Calculated properties

At the r²SCAN level, an O atom (bonded to 2 Ga and 1 Zn; 3.34 Å from the defect) at an O vacancy holding one H (charge -1; as H on metal; the missing O was bonded to 1 Ga and 3 Zn; nearest metals Zn at 2.0 Å, Ga at 2.0 Å, In at 2.1 Å, Zn at 2.8 Å and Ga at 2.9 Å) in melt-quenched amorphous InGaZnO4 (quench rate 3 K/ps) (remark: not checked against measurements; a learned potential made the glass; metals trap two of the electrons, and in HSE06 such forms are almost never as stable as charge +1; without the cell's charged background, about 0.2 eV higher per unit of positive charge; with the core hole its sign may differ) shows an initial-state chemical shift of the O 1s binding energy from its mean in the defect-free film of -0.69 eV and an O 1s binding energy shift without final-state effects, relative to the same atom in the absence of the defect of -0.30 eV.